Computed values

With PBE, we obtain for Ba2GeSe4 [P2_1/m] a net magnetic moment μ of 0.00 Bohr magnetons per atom.
Calculations on Cs2PdTeO5 [C2/m] with r2SCAN yield a volume of 18.2 Å^3/atom.
With PBE, we obtain for ErRu2Ge2 [I4/mmm] a formation enthalpy of -0.61 eV per atom.
Calculations on SrCa2MnN3 [P2_1/m] with r2SCAN yield a formation enthalpy of -0.96 eV per atom.
With PBEsol against the same mixture, we obtain for NbAl4 [P4/nmm] (compare: mixture) a PBEsol decomposition energy ΔE_decomp (compound minus competing-phase mixture) of 27 meV atom⁻¹.
With r2SCAN+rVV10, we obtain for Rb2MnTaS4 [P4_222] a volume of 27.1 Å^3/atom.
With PBE, we obtain for Rb2Pd3Se4 [Fmmm] a net magnetic moment μ of 0.00 Bohr magnetons per atom.
With HSE06, we obtain for Sr3TeS2 [C2/m] a computed electronic band gap of 2.83 eV.